Crystal; Symmetry; Case; Functional; Remark; Result
LaTiGe(100) surface; P4/nmm, tetragonal; 10.3 Å slab; HSE12s; doubtful: it includes the strain energy of another functional's geometry; surface energy 1.32 J/m²
Al2BAs3; -; (010)-oriented film, ca. 11 Å thick, in the ordered crystal's own setting; HSE12s; -; electron affinity 3.93 eV
Mn3Ge; I4/mmm, tetragonal; neutral germanium vacancy (V_Ge), cell size N_atoms = 32; r²SCAN; -; "density of states within about 0.4 eV of the Fermi level 0.586 states/eV per atom; spin polarisation near the Fermi level -35.69 %; net spin moment of the cell 12.82 μB; largest spin moment on one atom 3.750 μB"
GaAl2N3; I-4m2; (100) surface, 6.3 Å film; TM; -; electron affinity 3.49 eV
Ba2SrCu3As3; R32, rhombohedral; -; HSE; -; volume 24.5 Å³ per atom
In2CuGa; P4/mmm; -; HSE; -; density of states within about 0.4 eV of the Fermi level 0.372 states/eV per atom
Zr3PtRhPdAlIn2; Pm; -; r²SCAN; -; "density of states within about 0.4 eV of the Fermi level 0.351 states/eV per atom; shear modulus (Hill average) 67.94 GPa; Young's modulus (Hill average) 176.1 GPa; Poisson's ratio (Hill average) 0.296; longitudinal speed of sound in a polycrystal 5.038 km/s; transverse speed of sound in a polycrystal 2.713 km/s"
Sn2Si5C4Ge3; P1, triclinic; neutral silicon vacancy (V_Si) (site 2 of 5), cell size N_atoms = 28; r²SCAN; -; density of states within about 0.4 eV of the Fermi level 0.119 states/eV per atom
BaSr2Te2S; C2/c, monoclinic; -; r²SCAN; -; "transverse speed of sound in a polycrystal 2.245 km/s; elastic Debye temperature 223.7 K"
Ti3V3Pb2O; P1, triclinic; -; r²SCAN; -; mean distance from V to its nearest neighbour 2.038 Å
Ti3Ta2NbRu6; P-3m1, trigonal; tungsten substitutional on tantalum (W_Ta), 1/8 substitution; GGA-PBEsol; -; density of states within about 0.4 eV of the Fermi level 1.071 states/eV per atom
BaNiGe; Pnma, orthorhombic; -; HISS+SOC; -; density of states within about 0.4 eV of the Fermi level 0.402 states/eV per atom